First-principles data

Calculations on the unimolecular decomposition of the isolated GeH2(OH)2 cation to GeH2(OH) + OH⁺ with ωB97M-V//ωB97X-D3(BJ) (remark: not checked against measurements) yield a dissociation energy at 0 K of 6.81 eV.

With r²SCAN+rVV10, we obtain for monoclinic (P21/c) Hf0.5Zr0.5O2 with Ge on 6.25% of the cation sites (stress-free, one quasi-random Hf15Zr15Ge2O64 cell) (remark: not checked against measurements) a mean electronic dielectric constant of 4.70.